## Ba$_{2}$HfZrN$_{4}$ (space group I$\bar{4}$)
DFT-r2SCAN results
static dielectric constant: 16.2

## orthorhombic silver aluminate, +3.6% shear strain between [001] and [010]
DFT-r2SCAN results
static dielectric constant: 8.9